Simulation summary

According to HSE06 + spin-orbit coupling, electrons in KBe2(BO3)F2 (space group R-3c) has a thermoelectric power at 600 K and a carrier density of 1e+18 cm⁻³ of -515 uV/K, a thermoelectric power at 600 K and a carrier density of 1e+19 cm⁻³ of -319 uV/K and a thermoelectric power at 600 K and a carrier density of 1e+20 cm⁻³ of -142 uV/K.
At the r²SCAN + spin-orbit coupling level, holes in Zn₃(AsO₄)₂·8H₂O (space group No. 12) (remark: The holes are so heavy that they may hop rather than move in bands, which the calculation assumes) shows a thermoelectric power at 600 K and a carrier density of 1e+18 cm⁻³ of 776 uV/K, a thermoelectric power at 600 K and a carrier density of 1e+19 cm⁻³ of 578 uV/K, a thermoelectric power at 600 K and a carrier density of 1e+20 cm⁻³ of 380 uV/K and a thermoelectric power at 600 K and a carrier density of 1e+21 cm⁻³ of 181 uV/K.
According to HSE06 + spin-orbit coupling, conduction-band electrons in Ba₂GeS₄ (space group No. 11) has a thermoelectric power at 600 K and a carrier density of 1e+18 cm⁻³ of -624 uV/K, a thermoelectric power at 600 K and a carrier density of 1e+19 cm⁻³ of -426 uV/K, a thermoelectric power at 600 K and a carrier density of 1e+20 cm⁻³ of -232 uV/K and a thermoelectric power at 600 K and a carrier density of 1e+21 cm⁻³ of -76 uV/K.
At the r²SCAN + spin-orbit coupling level, holes in ScTiSbO6 (space group P-31c) shows a thermoelectric power at 600 K and a carrier density of 1e+18 cm⁻³ of 845 uV/K, a thermoelectric power at 600 K and a carrier density of 1e+19 cm⁻³ of 647 uV/K, a thermoelectric power at 600 K and a carrier density of 1e+20 cm⁻³ of 449 uV/K and a thermoelectric power at 600 K and a carrier density of 1e+21 cm⁻³ of 253 uV/K.
At the r²SCAN + spin-orbit coupling level, holes in HoCuPb (space group No. 186) (remark: The undoped crystal's own electrons and holes change the coefficient by 10 μV/K or more up to 10²⁰ per cm³ at 300 K, up to 10²⁰ at 600 K and up to 10²¹ at 900 K, and the second set's often at heavier doping and lower temperature too. Those values, of which some even have their sign reversed, hang on the overlap, and on giving electrons and holes the same relaxation time. r2SCAN can close a real gap. In the DFT code and without spin-orbit coupling, HSE06 gives these bands no gap) shows a thermoelectric power at 600 K and a carrier density of 1e+18 cm⁻³ of -27 uV/K, a thermoelectric power at 600 K and a carrier density of 1e+19 cm⁻³ of -27 uV/K, a thermoelectric power at 600 K and a carrier density of 1e+20 cm⁻³ of -26 uV/K and a thermoelectric power at 600 K and a carrier density of 1e+21 cm⁻³ of 9 uV/K.
At the r²SCAN + spin-orbit coupling level, electrons in Pt3Sb (space group I4/mmm) (remark: The undoped crystal's own electrons and holes change the coefficient by 10 μV/K or more up to 10²¹ per cm³ at 300 K, up to 10²¹ at 600 K and up to 10²¹ at 900 K, and the second set's often at heavier doping and lower temperature too. Those values hang on the overlap, and on giving electrons and holes the same relaxation time. HSE06 gives these bands no gap) shows a thermoelectric power at 600 K and a carrier density of 1e+18 cm⁻³ of -8 uV/K, a thermoelectric power at 600 K and a carrier density of 1e+19 cm⁻³ of -8 uV/K, a thermoelectric power at 600 K and a carrier density of 1e+20 cm⁻³ of -8 uV/K and a thermoelectric power at 600 K and a carrier density of 1e+21 cm⁻³ of -9 uV/K.
According to r²SCAN + spin-orbit coupling, holes in KYO₂ (space group No. 166) has a thermoelectric power at 600 K and a carrier density of 1e+18 cm⁻³ of 853 uV/K, a thermoelectric power at 600 K and a carrier density of 1e+19 cm⁻³ of 655 uV/K, a thermoelectric power at 600 K and a carrier density of 1e+20 cm⁻³ of 457 uV/K and a thermoelectric power at 600 K and a carrier density of 1e+21 cm⁻³ of 266 uV/K.
According to r²SCAN + spin-orbit coupling, holes in ABW-type LiZnPO₄·H₂O (remark: The holes are so heavy that they may hop rather than move in bands, which the calculation assumes) has a thermoelectric power at 600 K and a carrier density of 1e+18 cm⁻³ of 807 uV/K, a thermoelectric power at 600 K and a carrier density of 1e+19 cm⁻³ of 609 uV/K, a thermoelectric power at 600 K and a carrier density of 1e+20 cm⁻³ of 410 uV/K and a thermoelectric power at 600 K and a carrier density of 1e+21 cm⁻³ of 210 uV/K.
At the r²SCAN + spin-orbit coupling level, electrons in ScSi4B18C (space group C2/m) (remark: The undoped crystal's own electrons and holes change the coefficient by 10 μV/K or more up to 10¹⁸ per cm³ at 900 K, and the second set's often at heavier doping and lower temperature too. Those values hang on the gap, and on giving electrons and holes the same relaxation time. r2SCAN usually makes a gap too narrow) shows a thermoelectric power at 600 K and a carrier density of 1e+18 cm⁻³ of -601 uV/K, a thermoelectric power at 600 K and a carrier density of 1e+19 cm⁻³ of -405 uV/K, a thermoelectric power at 600 K and a carrier density of 1e+20 cm⁻³ of -228 uV/K and a thermoelectric power at 600 K and a carrier density of 1e+21 cm⁻³ of -109 uV/K.
According to r²SCAN + spin-orbit coupling, conduction-band electrons in ordered Mg₀.₅Zn₀.₅O (space group No. 122) has a thermoelectric power at 600 K and a carrier density of 1e+18 cm⁻³ of -432 uV/K, a thermoelectric power at 600 K and a carrier density of 1e+19 cm⁻³ of -240 uV/K and a thermoelectric power at 600 K and a carrier density of 1e+20 cm⁻³ of -85 uV/K.
At the r²SCAN + spin-orbit coupling level, holes in CrW₃O₁₂ (space group No. 1) shows a thermoelectric power at 600 K and a carrier density of 1e+18 cm⁻³ of 822 uV/K, a thermoelectric power at 600 K and a carrier density of 1e+19 cm⁻³ of 624 uV/K, a thermoelectric power at 600 K and a carrier density of 1e+20 cm⁻³ of 426 uV/K and a thermoelectric power at 600 K and a carrier density of 1e+21 cm⁻³ of 236 uV/K.
According to r²SCAN + spin-orbit coupling, holes in LaInTeO₆ (space group No. 163) (remark: The holes are so heavy that they may hop rather than move in bands, which the calculation assumes) has a thermoelectric power at 600 K and a carrier density of 1e+18 cm⁻³ of 839 uV/K, a thermoelectric power at 600 K and a carrier density of 1e+19 cm⁻³ of 641 uV/K, a thermoelectric power at 600 K and a carrier density of 1e+20 cm⁻³ of 442 uV/K and a thermoelectric power at 600 K and a carrier density of 1e+21 cm⁻³ of 245 uV/K.